DFT results

Within HSE06 hybrid DFT, Hf on Y's site in cubic Y2O3 [Ia-3] (on the Y site with 6 O neighbours at a mean 2.28 Å, net spin 1 μB at charge 0 and 0 μB at charge -1, in a metastable form at charge -1) (remark: a lower electronic state was found; the host also self-traps holes; such energies were too low in their lab check) is found to have a vertical emission energy for recombination of a valence band hole with the defect in charge state -1 of 4.68 eV. An O atom (bonded to 4 In at 2.13 to 2.37 Å) in In$_{2}$O$_{3}$ in the amorphous state (quenched structure 6, no defects) was studied in LAK on r²SCAN geometries (remark: such values missed their lab check; a learned potential made the glass), where its C_Q(¹⁷O) equals -2.18 MHz. A $\mathrm{F_{O}}$-$\mathrm{H_{i}}$ pair in wurtzite beryllium oxide (charge -2, atom: Be with 1 H at 1.40 Å, 3 O at 1.71 to 1.93 Å, 1 F at 1.75 Å and 2 Be at 2.07 to 2.20 Å, 1.4 Å from the defect) was studied in HSE06 ΔSCF on r²SCAN geometries (remark: such values missed their lab check, which had only other elements), where its change in beryllium 1s binding energy from its perfect-crystal value equals -1.96 eV. Within HISS, a $\mathrm{N_{O}}$-$\mathrm{V_{O}}$ pair in monoclinic hafnium oxide (on O bonded to 4 Hf at 2.20 Å on average and O bonded to 4 Hf at 2.20 Å on average, magnetization 0 μB per cell at charge -1 and 1 μB per cell at charge -2, not the lowest-energy form at charge -2) (remark: the pair isn't bound at some charges; such barriers missed their lab check, and real ones can be far lower) is found to have a height of the crossing point above the initial-state minimum in the configuration coordinate diagram, electron capture at q = -1 of 0.12 eV. The reaction O-SiH(NMe2)2* + OH → O-SiH(NMe2)(NMeCH2)* + H2O (hydrogen abstraction by a radical; following O-H* + SiH(NMe2)3 → O-SiH(NMe2)2* + HNMe2; the grafted Si is bonded to one O of the surface) on (101) face of α-cristobalite (SiO$_{2}$) bearing 4.9 single silanols (≡Si–OH) per square nanometre (cell area 1.63 nm²) was studied in rev-vdW-DF2//r²SCAN+rVV10 (remark: not checked against measurements), where its reaction energy from separated reactants to separated products equals -1.27 eV, its reaction energy ΔE$_{r}$ before product desorption, referenced to the separated reactants equals -2.00 eV and its E$_{des}$ of the gas-phase product equals 0.73 eV. A $\mathrm{Be_{Ga}}$-$\mathrm{V_{O}}$ pair in beta-gallium oxide [No. 12] (Ga site: 6-fold O coordination, mean distance 2.00 Å, O site: 3-fold Ga coordination, mean distance 1.87 Å, net moment 1 μB (q = 0) and 0 μB (q = -1), metastable geometry for q = 0) was studied in HSE06 hybrid DFT (remark: one charge is never the lowest (negative U); the host also self-traps holes; such barriers missed their lab check, and real ones can be far lower), where its Marcus hole-capture barrier, q = -1 equals 0.20 eV. polar o-Hf$_{0.5}$Zr$_{0.5}$O$_{2}$ co-doped on the cation sublattice with La (6.25%) and Ta (6.25%) (epitaxially strained to the (001) plane of the polar phase at -2% biaxial strain, in its own lowest-energy orientation, single Hf$_{14}$Zr$_{14}$La$_{2}$Ta$_{2}$O$_{64}$ SQS) was studied in r²SCAN+rVV10 (remark: not checked against measurements), where its ΔE vs. polar Pca21 film equals -22.3 meV per formula unit. the gas-phase reaction HfCp2Cl2 + cyclo[CH2SiH2CH2SiH2] → Hf(CH2SiH2CH2SiH2(cyclo[CHCHCHCHCH]))CpCl2 (second reactant: a molecular model of a carbosilane ring of two Si; surface modeled: a low-k organosilicate) was studied in r²SCAN-D4//ωB97X-D3(BJ) (remark: not checked against measurements), where its ΔH of reaction at 298 K equals 38.6 kJ mol⁻¹. Within rev-vdW-DF2, the reaction Ni(CH3N(CH3)CH2C(CH3)O)(dmap)* → Ni(dmap)* + CH3N(CH3)CH2C(CH3)O* on Al-terminated NiAl(100) (dmap: 1-dimethylamino-2-propoxide) (remark: this method puts whole depositions too far uphill; close to its periodic image, so may depend on the cell's size) is found to have an energy of reaction with all species adsorbed separately of -1.12 eV. Within r²SCAN+rVV10, a Hf atom (bonded to 10 C and 2 Cl, and to O of the surface) of intact adsorbed HfCp2Cl2 on Mo(110) slab with a p(2×1) array of O adatoms in threefold-coordinated hollows (½ monolayer) (coverage 0.89 × 10¹⁴ cm⁻²) is found to have a shortest Hf–C bond length of 2.48 Å, a longest Hf–C bond of 2.55 Å, a shortest Hf–Cl bond length of 2.64 Å, a longest Hf–Cl bond of 2.78 Å, a Hf–O(surf) bond length of 2.15 Å and a Δz above the uppermost heavy atom of the adsorbate-free surface of 2.3 Å. Within DD-PBE0 on HSE06 geometries, a $\mathrm{Cl_{O}}$-$\mathrm{Si_{Al}}$ pair in corundum (alumina) (charge +1, spin 1/2, about C1 symmetry, nucleus: Cl with 3 Al at 2.12 to 2.23 Å and 1 Si at 2.38 Å, part of the defect, 2.38 Å from the atom with the most spin) (remark: this charge is never the stable one; the sign means little, as η is near 1) is found to have a ³⁵Cl nuclear quadrupole coupling constant e²qQ/h of 14.1 MHz. The etch step (*Si)GeH2(OH) + H(g) → *Si• + GeH3(OH)(g) (H• breaking the last Ge-Si back bond, from the Ge side) on H-terminated Si(111) (one H per surface Si atom) (cell area 1.15 nm²) was studied in transition-state theory on HSE06-D3(BJ)//r²SCAN+rVV10 with a ωB97M-V cluster correction (remark: r2SCAN+rVV10 missed its lab check on barriers; a lower path may exist; for an etchant aimed at that atom, though a free one may go elsewhere; semilocal DFT tends to lower or remove radicals' barriers), where its log10(r/s⁻¹) for barrier crossing per vacant site from the gas at 1 Torr and 25 °C equals 0.5, its log10(r/s⁻¹) for barrier crossing per vacant site from the gas at 1 Torr and 250 °C equals 2.6 and its log10(r/s⁻¹) for barrier crossing per vacant site from the gas at 1 Torr and 600 °C equals 3.7. Within HSE06-D3(BJ)//r²SCAN+rVV10, the reaction Hf(CH3)2* + F* + CH4(g) → Hf(CH3)3* + HF(g) at a top Hf atom (originally bonded to 6 F) on HfF$_{4}$ ($\bar{1}$11) (1.78 nm² supercell) (remark: not checked against measurements) is found to have a reaction energy of the ligand's uptake of 2.95 eV. Within LAK on r²SCAN geometries, an In atom (neighbours O at 2.08, 2.14, 2.23, 2.26 and 2.27 Å; nearest metal In at 3.06 Å; 2.57 Å from the defect) at an O vacancy with one H 2.3 Å away (charge 0; as H on metal; the missing O was bonded to 4 In; the metals nearest to the vacant site are In at 1.9 Å, In at 2.3 Å, In at 2.6 Å, In at 2.8 Å and In at 3.5 Å) in amorphous In-Ga-Zn oxide (In:Ga:Zn = 2:1:1) (remark: not checked against measurements; a learned potential made the glass; the isotropic part lacks core polarization; this form is never the stable one in HSE06) is found to have an A$_{iso}$(¹¹⁵In) of 170 MHz, a ¹¹⁵In HFCC (smallest-magnitude principal component) of 160 MHz, a principal value of A(¹¹⁵In) with the second-largest magnitude of 161 MHz and a principal ¹¹⁵In hyperfine coupling constant of greatest magnitude of 189 MHz. Within LAK on r²SCAN geometries, an In atom (bonded to 6 O; 3.43 Å from the defect) at an O vacancy holding one H (charge -1; as H on metal; the missing O was bonded to 2 In and 1 Ga; nearest metals In at 1.8 Å, In at 1.8 Å, Ga at 2.1 Å, In at 3.1 Å and Ga at 3.2 Å) in amorphous In-Ga-Zn oxide (In:Ga:Zn = 4:2:3) (remark: such values missed their lab check, which had only other elements; a learned potential made the glass; it may ionize in a larger cell; metals trap two of the electrons, and in HSE06 such forms are almost never as stable as charge +1) is found to have a QCC C_Q for In-115 of 136 MHz. Within PBEsol ΔSCF on r²SCAN+rVV10 geometries, a Cl atom (in BCl2; bonded to B) of the adsorbed product of the step BCl3 → BCl2* + Cl* on bare (111)-oriented copper surface (coverage 1.14 × 10¹⁴ cm⁻²) (remark: not checked against measurements; the product may have lower forms) is found to have a ΔBE(Cl 2p3/2) vs. Cl bonded to B in BCl$_{3}$(g) (adsorbate-free surface work function Φ added) of -2.93 eV.